Crystal, System, Theory, Remark, Excess specific resistance relative to the clean boundary [fΩ m²], AR [fΩ m²], Average probability of electron reflection [%], Landauer conductance per unit area [×10¹⁵ S/m²]
C in fcc Rh (at the Σ3 (111)[1-10] coherent twin STGB), "at interstitial sites, 5.33 atoms nm⁻² of solute", LAK + Landauer transport, the same calculation in r2SCAN missed its lab check on pure metals' clean boundaries; the solute hardly binds there; the solute's site lies off the boundary plane; may not be converged, 0.172, 0.240, 34.9, 1.454
Ta on the Ni site at the Σ3 (111)[1-10] symmetric tilt grain boundary of CsCl-type NiAl, solute coverage 3.52 atoms/nm², PBEsol + Landauer transport, the same calculation in r2SCAN missed its lab check on pure metals' clean boundaries; the solute changed the boundary's structure; may not be converged, 0.799, 1.48, 61.6, 0.4165
Mo on the Al site at the Σ3 (111)[1-10] symmetric tilt grain boundary of CsCl-type RuAl, solute coverage 6.49 atoms/nm², LAK + Landauer transport, the same calculation in r2SCAN missed its lab check on pure metals' clean boundaries; the solute hardly binds there; the solute's site lies off the boundary plane; may not be converged, 1.4, 2.93, 80.3, 0.2738
Mn on Si sites of the (131) twin boundary in the C54 polymorph of TiSi2, "1.37 solute atoms per nm², with a the shortest axis and c the longest", LDA + Landauer transport, the same calculation in r2SCAN missed its lab check on pure metals' clean boundaries; what a magnetic solute adds depends strongly on the functional; may not be converged, -0.030, 1.91, 54.2, 0.2845
F at the Σ3 (111)[1-10] symmetric tilt grain boundary in bcc W, "interstitial, 1.44 solute atoms per nm²", LAK + Landauer transport, the same calculation in r2SCAN missed its lab check on pure metals' clean boundaries; may not be converged, -0.13, 1.54, 53.2, 0.3450
Mg at the (11-21)[1-100] symmetric tilt grain boundary in hcp Ru, "substituting for Ru, 4.77 solute atoms per nm²", LAK + Landauer transport, the same calculation in r2SCAN missed its lab check on pure metals' clean boundaries; the solute changed the boundary's structure; may not be converged, 0.262, 0.660, 51.0, 0.7719
Ti at the symmetric Σ11 (332)[1-10] tilt GB in face-centered cubic Al, "Al-site substitution, solute areal density 2.67 nm⁻²", LAK + Landauer transport, the same calculation in r2SCAN missed its lab check on pure metals' clean boundaries; may not be converged, 0.239, 0.620, 45.8, 0.7386
Sc at the Σ3 (111)[1-10] symmetric tilt grain boundary (coherent twin) in fcc Cu, "substituting for Cu, 6.02 solute atoms per nm²", LAK + Landauer transport, the same calculation in r2SCAN missed its lab check on pure metals' clean boundaries; the solute hardly binds there; the solute's site lies off the boundary plane; may not be converged, 0.428, 0.453, 33.6, 0.7402